Calculated properties

DFT-HSE06 predicts that a pair made of calcium on the hafnium site and an interstitial lithium atom in monoclinic hafnium(IV) oxide (space group P21/c, #14) (charge 0, spin 1/2, about C1 symmetry, nucleus: O with 2 Hf at 2.07 to 2.12 Å, 1 O at 2.29 Å and 1 Ca at 2.36 Å, with the most spin) (remark: this charge is never the stable one) has an integrated p spin density inside the atomic PAW sphere of 0.486 electrons.